First-principles data

r²SCAN gives PtSi (P63/mmc) a width of hyperbolic range of 0.00 eV and a mean interband ε2 from 800 to 2500 nm of 12. r2SCAN+rVV10 predicts that C$_5$H$_{18}$CeClO$_{10}$ (P$\bar{1}$) has a nearest neighbours (H–O) of 0.97 Å, a nearest neighbours (H–C) of 1.09 Å, a nearest neighbours (C–O) of 1.25 Å, a nearest neighbours (H–Cl) of 2.10 Å and a nearest neighbours (Ce–O) of 2.46 Å. r2SCAN+rVV10 gives AuAsS4 (P-1) a nearest neighbours (As–S) of 2.17 Å and a nearest neighbours (Au–S) of 2.36 Å. r2SCAN + SOC gives α-Mg$_2$C$_3$ a valence spin splitting of 0.00 meV, a valence spin splitting coefficient α of 0.00 eV Å, a conduction spin splitting of 0.00 meV and a conduction spin splitting coefficient α of 0.00 eV Å.